SevenNet-0 (machine-learned potential) gives the (001) surface of monoclinic Mn<sub>2</sub>Fe [No. 12] (11.2 Å thick film) a surface energy σ of 2.09 J/m2.